Computed values

With r2SCAN, we obtain for UPd2Ge2 [I4/mmm] a ρ_calc of 10.69 g cm⁻³, an energy relative to competing phases of -36 meV per atom, a cohesive energy per atom of 4.88 eV per atom and an electronic density of states at the Fermi level N(E_F) of 0.66 per eV per atom.
Calculations on ZnNiPr [P-62m] with r2SCAN yield a formation enthalpy of -0.3 eV per atom.
Calculations on ordered Zr₀.₁₂₅Ti₀.₈₇₅NbSbO₆ [P1] with r2SCANh yield a theoretical band-gap energy of 3.3 eV.
Calculations on Al₄Au₄Ba [I4/m] with r2SCAN yield a theoretical band-gap energy of 0.0 eV.
Calculations on the (001) surface of MnAl2 [P4/mmm] with RPBE (remark: on (001), next to Al) yield a dissociative chemisorption energy of H₂ with fragments on neighbouring sites at the RPBE level of -0.54 eV.
With r2SCAN+U, we obtain for Mn₇Ba₂₄GeO₄₀ [I-4m2] a theoretical band-gap energy of 1.4 eV.
Calculations on BiAl₈As₇ [F-43m] with r2SCAN yield a bulk modulus B_0 of 70 GPa.
With r2SCAN, we obtain for a (131)-oriented Nb₃Ta₂B₆ surface [Cmmm] a WF of 4.3 eV.